With r²SCAN, we obtain for La5ScMg2 (I4/mmm) a largest sphere-integrated spin magnetisation of 0.20 Bohr magnetons. With r²SCAN, we obtain for NiRh₉Ir₂ (P4/mmm, No. 123) a largest sphere-integrated spin magnetisation of 0.90 Bohr magnetons. With r²SCAN, we obtain for Co4GeB (Pnma) a largest sphere-integrated spin magnetisation of 1.46 Bohr magnetons, an average spin splitting in the highest 1 eV of occupied states of 0.015 eV, an average spin splitting in the lowest 1 eV of unoccupied states of 0.022 eV, a maximum spin polarisation of the current of 14 % and an energy of the lowest competing magnetic order relative to the lowest altermagnetic order of 2.4 meV per magnetic atom. Calculations on CaMg₂TcN₄ (Pmn2₁, No. 31) with r²SCAN yield a largest sphere-integrated spin magnetisation of 0.44 Bohr magnetons and an energy of the lowest competing magnetic order relative to the lowest altermagnetic order of -20 meV per magnetic atom. Calculations on Ce₂Ni₃Si₅ (Ibam, No. 72) with r²SCAN yield a largest sphere-integrated spin magnetisation of 0.73 Bohr magnetons and an energy of the lowest competing magnetic order relative to the lowest altermagnetic order of -4.8 meV per magnetic atom. Calculations on stranskiite (CuZn₂(AsO₄)₂) with r²SCAN yield a largest sphere-integrated spin magnetisation of 0.69 Bohr magnetons. With r2SCAN+U, we obtain for Sr2FeSbO6 (P21/c) a largest sphere-integrated spin magnetisation of 4.01 Bohr magnetons and an energy of the lowest competing magnetic order relative to the lowest altermagnetic order of -0.5 meV per magnetic atom. With r2SCAN+U, we obtain for Fe₂O₂(TeO₃) (P2₁/c, No. 14) a largest sphere-integrated spin magnetisation of 3.95 Bohr magnetons and an energy of the lowest competing magnetic order relative to the lowest altermagnetic order of -31 meV per magnetic atom.